Q: What does DFT-r2SCAN give for interstitial Ag in α-Al2O3 in R-3c (charge +1, atom: O with 4 Al at 1.89 to 2.12 Å and 1 Ag at 2.18 Å, 2.2 Å from the defect) (remark: metastable, as the same atoms form a lower defect)?
A: The ground-state partial charge on oxygen from Bader analysis is -1.60 e and the defect-induced change in the Bader charge on oxygen is 0.07 e.

Task: estimate the B3LYP-D4/C-PCM result for neutral hydrolysis of the Ti–N bond of Ti(OH)3-NHTi(OH)3 (a model cluster for the oxidized titanium nitride surface) in water (3 further explicit waters, in pure water, hydrolysis) (remark: this method missed its lab check; the metal has fewer neighbors than in many solids, so may react far more easily than its film; the metal may hold too few waters; ωB97M-V's barriers on metals are below measured ones; forms with a further bridge, which can be much lower, were left out).
Answer: free energy rise between the two structures that determine the ωB97M-V barrier (25 °C) 27.8 kJ mol⁻¹

Q: What does DD-r2SCAN give for a V_O-V_Zr pair in ordered Hf0.5Zr0.5O2 in Pc, monoclinic (on the O site with 1 Hf + 2 Zr neighbours at a mean 2.11 Å, net spin 1 μB at charge -1 and 0 μB at charge -2) (remark: one charge is never the lowest (negative U); the host also self-traps holes; such values missed their lab check)?
A: The E_em^vert (h⁺ capture, initial q = -2) is 0.44 eV and the E_abs for hole photoemission to the valence band from q = -1 (vertical) is 3.34 eV.

Q: What does r2SCAN on r2SCAN+rVV10 geometries give for a V atom (in C6H14O3V; bonded to 3 O, and to N of the surface) of the adsorbed product of the step N-H* + VO(OiPr)3 → N-VO(OiPr)2* + iPrOH on (0001)-oriented β-Si3N4 with surface concentrations of 6.0 × 10¹⁴ NH2/cm² and 6.0 × 10¹⁴ NH/cm² (coverage 0.67 per nm²) (remark: the product may have lower forms)?
A: The Bader effective charge of vanadium in the ground state is 2.13 e.

Task: estimate the r2SCAN-D4/SMD//B3LYP-D4 result for the aqueous cleavage of the Ge-O bond of GeH(GeH3)2-OH (a cluster model of germanium) by water (3 further explicit waters, in pure water, associative path) (remark: this method missed its lab check; the change with temperature is unreliable).
Answer: log10 of the per-bond transition state theory rate in s⁻¹ at 80 °C in pure H2O -2.0 and log10 of the per-bond transition state theory rate in s⁻¹ at 160 °C in pure H2O -0.7

Task: estimate the HSE06 on r2SCAN geometries result for an H atom (of a hydroxyl; nearest O at 0.978 and 1.96 Å; its O has Ga at 2.03 Å (which has 5 O), Ga at 2.05 Å (6 O), Ga at 2.28 Å (6 O)) at interstitial H (charge +1; as a hydroxyl; nearest metals Ga at 2.4 Å, Ga at 2.5 Å, In at 2.7 Å, Ga at 2.9 Å and Ga at 3.0 Å) in amorphous phase of In-Ga-Zn-O with 2:3:1 cation stoichiometry (remark: such values missed their lab check, which had only other elements; a learned potential made the glass).
Answer: C_Q(²H) 0.255 MHz and electric field gradient asymmetry parameter 0.09

Task: estimate the LAK on r2SCAN geometries result for an O atom (bonded to 4 In at 2.10 to 2.31 Å) in amorphous In-Zn oxide (In:Zn = 5:1) (defect-free, quenched sample 6) (remark: such values missed their lab check; a learned potential made the glass).
Answer: ¹⁷O quadrupolar coupling constant C_Q -1.95 MHz

Q: What does HSE06 ΔSCF on r2SCAN+rVV10 geometries give for an In atom (bonded to 3 Cl, and to O of the surface) of intact adsorbed InCl3 on Si(100)-(2×1), with one OH and one H on each dimer, and every OH on the same side of the row (coverage 0.85 per nm²) (remark: its lab check passed, but had no case like this; the surface is metastable, as it has a lower form; its calibration, in a metal, may not carry over; less sure, as electrons probably drifted into a level that the hole pulls down)?
A: The In 3d5/2 core-level binding energy (CLBE, from the surface's pre-adsorption vacuum level, aligned to one measured peak) is 450.52 eV.

Task: estimate the DFT-HSE06 result for a Ca_Ga-V_Ga pair in β-Ga2O3 in C2/m, monoclinic (on the Ga site with 4 O neighbours at a mean 1.84 Å and the Ga site with 6 O neighbours at a mean 2.00 Å, net spin 2 μB at charge 0 and 1 μB at charge -1) (remark: the same atoms are lower as another defect).
Answer: acceptor level (0/−) above E_v 1.69 eV and acceptor level (0/−) below E_c 2.52 eV

Task: estimate the DFT-r2SCAN result for La migration by the vacancy mechanism in Ni2Al3 in P-3m1 (on Ni's site, paired with a vacancy of Ni, rich limits set by the pure elements or spontaneous vacancies, ignoring other compounds) (remark: this method missed its lab check; an upper bound; diffusion in real samples may be far faster).
Answer: diffusion activation energy at the equilibrium vacancy concentration under Ni-rich conditions 4.10 eV and diffusion activation energy at the equilibrium vacancy concentration under Al-rich conditions 2.50 eV

Q: What does optB86b-vdW on r2SCAN geometries give for the point defect Os_N in VN in P-6m2, hexagonal (remark: not checked against measurements)?
A: The E_sol(Os) vs. bulk Os and N2 is 10.97 eV.

Q: What does r2SCAN+rVV10 + harmonic transition-state theory on rescaled r2SCAN geometries and vibrations give for Br migration by the interstitial mechanism in Ti5Si3 in P63/mcm (in the fastest direction, along [001], under 1 bar each of HBr and H2, as if the solution stayed dilute and no compound formed) (remark: not checked against measurements; one saddle of the network is mostly a move of host atoms, with an assumed prefactor)?
A: The log10 P (permeability in atoms/m/s, T = 100 °C) is -24.1, the log10 P (permeability in atoms/m/s, T = 400 °C) is -6.2 and the log10 P (permeability in atoms/m/s, T = 800 °C) is 2.1.